Simulation summary

Task: estimate the r2SCAN+rVV10 result for K2Ta3Re3Se6 in P-6.
Answer: ρ_calc 8.56 g/cm3, E_hull (compound itself excluded from the hull) 164 meV per atom and cohesive energy 5.54 eV per atom

Q: What does DFT-r2SCAN give for orthorhombic TiHfH6 in Pmna, orthorhombic?
A: The ρ_calc is 7.64 g/cm3, the E_hull (compound itself excluded from the hull) is 131 meV per atom, the cohesive energy is 3.41 eV per atom and the total density of states (TDOS) at E_F is 0.26 per eV per atom.

Task: estimate the DFT-r2SCAN result for tetragonal In2Pt6W2P in P4/mmm, tetragonal (spin polarization neglected).
Answer: ρ_calc 16.81 g/cm3, cohesive energy 5.32 eV per atom and total density of states (TDOS) at E_F 0.711 per eV per atom

Q: What does DFT-r2SCAN give for orthorhombic SmAsTe in Pnma, orthorhombic?
A: The ρ_calc is 7.34 g/cm3 and the E_hull (compound itself excluded from the hull) is -62 meV per atom.

Q: What does HSEsol give for tetragonal AgRbBr3 in I4/mmm, tetragonal?
A: The ρ_calc is 4.75 g/cm3 and the E_hull (compound itself excluded from the hull) is 12 meV per atom.

Task: estimate the DFT-r2SCAN result for orthorhombic Mn2Mg3Li2N4 in Pmm2, orthorhombic.
Answer: ρ_calc 3.32 g/cm3, E_hull (compound itself excluded from the hull) 148 meV per atom and cohesive energy 3.68 eV per atom

Q: What does r2SCAN+D4 give for ScH2(BH4) in Pban?
A: The ρ_calc is 1.81 g/cm3, the E_hull (compound itself excluded from the hull) is 36 meV per atom and the total density of states (TDOS) at E_F is 0.03 per eV per atom.

Task: estimate the DFT-r2SCAN result for cubic Bi4Ni3Ac3 in I-43d, cubic.
Answer: ρ_calc 10.57 g/cm3, E_hull (compound itself excluded from the hull) 146 meV per atom, cohesive energy 4.00 eV per atom and total density of states (TDOS) at E_F 1.10 per eV per atom